Crystal & Symmetry & System & Theory & Result \\
\hline
Pb$_{3}$SnTi$_{2}$O$_{9}$ & Cm & +1% uniaxial deformation along [010] & r2SCAN+SOC & volume 13.1 Å³/atom \\
ZrSnS2Se2 & C2 & - & PBE & a-axis length 8.662 Å; unit-cell edge length b 10.54 Å; c lattice constant 6.085 Å; volumetric mass density 3.602 g cm⁻³; ⟨d$_{NN}$⟩ 2.467 Å; lattice angle β of the conventional cell 134.2 degrees \\
Sn$_{2}$S$_{2}$SeTe & P3m1 & ordered P3m1 structure with 10% unlike-atom pairs & LDA & density of states within about 0.4 eV of the Fermi energy 0.274 states/eV per atom \\
VPd$_{3}$ & I4/mmm & - & SevenNet-l3i5 (machine-learned potential) & enthalpy of formation -0.24 eV/atom \\
In$_{2}$Al$_{4}$NAs$_{5}$ & P3m1 & lattice parameters set to Ga$_{2}$Al$_{4}$NAs$_{5}$ values & PBEsol & calculated E$_{g}$ 0.00 eV \\
ScGa4Al3N8 & Pm & -3% uniaxial strain along [100] & r2SCAN & a-axis length 5.360 Å; unit-cell edge length b 3.224 Å; c lattice constant 10.41 Å; volumetric mass density 4.770 g cm⁻³; ⟨d$_{NN}$⟩ 1.914 Å; shortest Sc–neighbor distance in the first coordination shell 2.010 Å \\
Mg2CdZnO4 & C2/m & - & MACE-MPA-0 (machine-learned potential) & incompressibility 143 GPa \\
In$_{2}$GaAlP$_{4}$ & R3m & - & r2SCAN+D3(BJ) & volume 22.7 Å³/atom \\